| Compound | Space group | System | Functional | Remark | Result | expt. |
|---|---|---|---|---|---|---|
| WPBr | - | sheet | PW91 | doubtful | valence band maximum below the vacuum level 3.25 eV | - |
| Ga4In2P3Sb3 | Pmm2 | - | DFT-PBE | - | DOS within ~0.4 eV of E_F 0.045 states/eV per atom | - |
| Al | Fm-3m | (001) surface, 14.1 Å film | DFT-PBEsol | - | γ_surf 1.16 J m⁻² | Al (Fm-3m): mean surface energy 1.08 J/m² (solid at melting point) |
| SiSn | R-3m | (10-11)-oriented surface, 10.7 Å film, hydrogen-capped | DFT-PBE | doubtful | DOS within ~0.2 eV of E_F 0.046 states/eV per atom | - |
| Ca3Ag3As2P | P-62c | - | DFT-PBEsol | - | formation energy -0.81 eV atom⁻¹ | - |
| Ir3Co8Ni3 | P3m1 | - | DFT-PBE | - | formation energy 0.06 eV atom⁻¹ | - |
| alpha-lead(II) oxide | - | neutral lead vacancy, under -1.5% of biaxial strain in the (001) plane, 32-atom cell, O-rich | DFT-PBEsol | doubtful: it includes the strain energy of another functional's geometry | defect formation enthalpy ΔH_f 1.60 eV | - |
| PtLi | P-6m2 | (11-20)-oriented surface, 8.3 Å film | DFT-PBE | - | γ_surf 1.50 J m⁻² | - |
| Si2GeO6 | C2 | - | MACE-MPA-0 (machine-learned potential) | - | energy of mixing ΔE_mix (reference states: SiO2 and GeO2, both in space group P3221) 8.073 meV atom⁻¹ | - |
| Zn2C | P4_2/mnm | (001)-oriented surface, 6.6 Å film | PBEsol+D3(BJ) | doubtful: it includes the strain energy of another functional's geometry | γ_surf 1.90 J m⁻² | - |
| Hg3S2Se | Cm | - | PBE0 | - | calculated band gap E_g 0.76 eV | - |
| SnSi5C4Ge2 | P3m1 | neutral antisite silicon on the germanium sublattice (3-fold site), 36-atom cell, from the pure elements | PBE+D3(BJ) | doubtful: it includes the strain energy of another functional's geometry | defect formation enthalpy ΔH_f -0.29 eV | - |
| BiSb3Se6 | Cm | - | rev-vdW-DF2 | - | cell parameter a 7.087 angstrom; unit-cell parameter b 4.088 angstrom; lattice parameter c 19.12 angstrom; density 6.332 g cm⁻³; average nearest-neighbor distance ⟨d_NN⟩ 2.868 angstrom; mean nearest-neighbour (NN) distance of selenium for a coordination number of 3 2.893 angstrom | - |
| Mg2CdSnO4 | Pm | Ag substituting for Mg (site 1 of 2), 1 in 8 | rev-vdW-DF2 | doubtful: the moment doesn't fit the electron count, so bands are partly filled on this k-mesh | total magnetization of the cell 0.508 Bohr magnetons; maximum site-projected spin moment 0.059 Bohr magnetons | - |
| TaAs2 (tantalum diarsenide) | C2/m | (110)-oriented surface, 9.5 Å film | DFT-HSE06 | - | vacuum work function 5.13 eV | - |
| BaSb2 | C2/m | (010)-oriented surface, 10.3 Å film | DFT-PBEsol | - | DOS within ~0.2 eV of E_F 0.585 states/eV per atom | - |
| V2AlC MAX phase | P63/mmc | (10-10) surface, 7.5 Å film | DFT-PBEsol | - | vacuum work function 4.03 eV | - |
| InScY2N4 | R3m | - | PET-MAD-S 1.6 (machine-learned potential) | - | Hill-averaged shear modulus G_H 103.9 GPa; aggregate Young's modulus Y (VRH) 257.9 GPa; elastic stiffness constant C11 321.8 GPa; elastic stiffness constant C12 94.80 GPa; elastic stiffness constant C13 80.88 GPa; elastic stiffness constant C33 339.4 GPa | - |
| ThTi2O6 (thorium titanate) | C2/c | neutral hydrogen interstitial, 36-atom cell | r2SCAN+D3(BJ) | - | total magnetization of the cell 1 Bohr magnetons; maximum site-projected spin moment 0.287 Bohr magnetons | - |
| MnP2SnSe5S | - | sheet | DFT-r2SCAN | - | maximum site-projected spin moment 4.267 Bohr magnetons | - |
| Al3CuAg | P3m1 | neutral antisite copper on the silver sublattice, 30-atom cell, from the pure elements | SevenNet-0 (machine-learned potential) | - | defect formation enthalpy ΔH_f -0.34 eV | - |
| LaAlO3 (lanthanum aluminate) | I4/mcm | (100)-oriented surface, 5.4 Å film | HSE06@PBE | - | valence band maximum below the vacuum level 6.83 eV | - |
| CoAgAl | P3m1 | - | MACE-MPA-0 (machine-learned potential) | without LO-TO splitting | ω_max(Γ) 235 cm^-1 | - |
| Ca2P | R-3m | (10-11)-oriented surface, 10.6 Å film | DFT-PBEsol | - | γ_surf 0.57 J m⁻² | - |
| monoclinic dicopper tin trisulfide | - | (010)-oriented surface, 17.2 Å film | r2SCAN+rVV10 | - | calculated minimum direct energy gap 0.200 eV | - |
| VMo3Te5S3 | Pm | - | rVV10 | - | atomic volume 23.3 Å³ per atom | - |
| AuSr2C | Cmcm | (001)-oriented surface, 12.5 Å film | MACE-MPA-0 (machine-learned potential) | - | γ_surf 0.43 J m⁻² | - |
| Hf3SnSe8 | - | sheet | DFT-PBE | - | vacuum work function 5.63 eV | - |
| CoNi2Al3 | P-3m1 | (10-10) surface, 14.0 Å film | DFT-PBEsol | - | γ_surf 2.24 J m⁻² | - |
| GaInTe2 | P6_3mc | atomically thin sheet, 3 layers | r2SCAN+D3(BJ)-ATM | doubtful | EA 3.96 eV | - |
| KLaTi2O6 | P4/mmm | Sr substituting for K, 1 in 4 | DFT (LDA) | - | substitutional energy -2.14 eV | - |
| MoTiS4 | Cm | - | DFT (LDA) | doubtful: it includes the strain energy of another functional's geometry | formation energy -1.15 eV atom⁻¹ | - |